DFT-PBEsol run on Cr3Ru [Immm] finished: volume = 11.8 Å³/atom